triclinic C12H13N3 (space group P-1) by r2SCAN+rVV10 → hole mass (along a) 2.5 m_e, hole mass (at 12° from the normal to the ac plane) 45 m_e
rhombohedral Sn3(AsO4)F3 (space group R3) by DFT-r2SCAN → hole mass (in the ab plane) 4.4 m_e, hole mass (along c) 3.8 m_e
orthorhombic Hg2PO3F (space group Ibam) by DFT-r2SCAN → hole mass (along b) 0.37 m_e, hole mass (along c) 0.73 m_e, hole mass (along a) 1.2 m_e
CsRbAgCl3 (space group P21/m) by r2SCAN+rVV10 → hole mass (along b) 1.8 m_e
K4BaV2S8 (space group Ibam) by r2SCAN+rVV10 → hole mass (along b) 1.1 m_e, hole mass (along a) 2.4 m_e, hole mass (along c) 8.6 m_e
monoclinic Cs6Cl5F (space group C2/m) by r2SCAN+rVV10 → hole mass (along [10−1]) 2.0 m_e, hole mass (along b) 18 m_e, hole mass (along [101]) 23 m_e
rhombohedral Tl3La3HfS8 (space group R-3m) by r2SCAN+rVV10 → hole mass (in the ab plane) 0.92 m_e, hole mass (along c) 0.30 m_e
defect chalcopyrite HgAl2Te4 by r2SCAN+rVV10 → hole mass (in the ab plane) 0.62 m_e, hole mass (along c) 0.66 m_e
orthorhombic CuP4Se3I (space group Cmce) by r2SCAN+rVV10 → hole mass (along a) 0.75 m_e, hole mass (along b) 2.0 m_e, hole mass (along c) 2.2 m_e
triclinic NaMnTiS3 (space group P-1) by DFT-r2SCAN → hole mass (at 13° from b) 3.6 m_e, hole mass (at 7° from c) 5.8 m_e
orthorhombic InOBr (space group Pmmn) by r2SCAN+rVV10 → hole mass (along a) 0.59 m_e, hole mass (along b) 1.6 m_e, hole mass (along c) 5.0 m_e
orthorhombic Sr3GeSe4 (space group Pmn2_1) by r2SCAN+rVV10 → hole mass (along c) 0.55 m_e, hole mass (along b) 0.56 m_e, hole mass (along a) 6.0 m_e
Cu2InF6 (space group Pnnm) by DFT-r2SCAN → hole mass (along c) 5.6 m_e, hole mass (along a) 16 m_e, hole mass (along b) 47 m_e
Na2Sn3Br8 (space group C2/m) by r2SCAN+rVV10 → hole mass (at 18° from a) 1.2 m_e, hole mass (along b) 4.3 m_e, hole mass (at 18° from the normal to the ab plane) 6.3 m_e
monoclinic K2NbI2Br4 (space group C2/m) by r2SCAN+rVV10 → hole mass (along b) 9.3 m_e, hole mass (normal to the ab plane) 9.7 m_e
tetragonal B2AsP (space group P-4m2) by DFT-r2SCAN → hole mass (in the ab plane) 0.31 m_e, hole mass (along c) 0.30 m_e
La2Se2S (space group Cmc21) by r2SCAN+rVV10 → hole mass (along b) 0.35 m_e, hole mass (along a) 1.4 m_e, hole mass (along c) 2.4 m_e
monoclinic Li2Tl2SeS3 (space group C2) by DFT-r2SCAN → hole mass (at 18° from a) 0.45 m_e, hole mass (along b) 1.1 m_e, hole mass (at 18° from the normal to the ab plane) 3.2 m_e
BeS (space group R3m) by DFT-r2SCAN → hole mass (in the ab plane) 1.1 m_e, hole mass (along c) 3.1 m_e
tetragonal Rb2K2OI2 (space group I4/mmm) by r2SCAN+rVV10 → hole mass (in the ab plane) 1.5 m_e
triclinic C16H14CdN6S4 (space group P-1) by r2SCAN+rVV10 → hole mass (at 8° from a) 5.5 m_e, hole mass (at 19° from the normal to the ab plane) 14 m_e, hole mass (at 19° from [01−1]) 32 m_e
orthorhombic SrCaGe (space group Pnma) by DFT-r2SCAN → hole mass (along a) 0.40 m_e, hole mass (along b) 0.71 m_e, hole mass (along c) 4.7 m_e
orthorhombic NaCa2Cl5 (space group Cmcm) by r2SCAN+rVV10 → hole mass (along c) 0.64 m_e, hole mass (along b) 42 m_e
2H-SnS2 by r2SCAN+rVV10 → hole mass (in the ab plane) 3.6 m_e, hole mass (along c) 0.49 m_e
triclinic Hf3TiO8 (space group P-1) by DFT-r2SCAN → hole mass (at 41° from the normal to the ab plane) 1.8 m_e, hole mass (at 42° from b) 2.2 m_e, hole mass (at 10° from the normal to the bc plane) 14 m_e
monoclinic KCdNiCl6 (space group C2) by r2SCAN+U+rVV10 → hole mass (along a) 8.8 m_e, hole mass (along b) 23 m_e
orthorhombic Sr2ZnMoN4 (space group Pmmn) by DFT-r2SCAN → hole mass (along a) 1.2 m_e, hole mass (along c) 2.7 m_e, hole mass (along b) 5.1 m_e
tetragonal K2CaI2Cl2 (space group I4/mmm) by r2SCAN+rVV10 → hole mass (in the ab plane) 2.8 m_e, hole mass (along c) 2.9 m_e
monoclinic K2HgSnS4 (space group C2) by r2SCAN+rVV10 → hole mass (at 14° from a) 1.1 m_e, hole mass (along b) 1.8 m_e, hole mass (at 14° from the normal to the ab plane) 2.5 m_e
anti-B-sesquioxide-type Mg3N2 (space group C2/m) by DFT-r2SCAN → hole mass (at 20° from [10−1]) 0.67 m_e, hole mass (along b) 1.6 m_e, hole mass (at 8° from [101]) 7.3 m_e
tetragonal SrNp2N4 (space group I4_1/amd) by DFT-r2SCAN → hole mass (in the ab plane) 3.0 m_e, hole mass (along c) 2.6 m_e
trigonal CoSnTeO6 (space group P-31c) by r2SCAN+U → hole mass (in the ab plane) 5.7 m_e, hole mass (along c) 14 m_e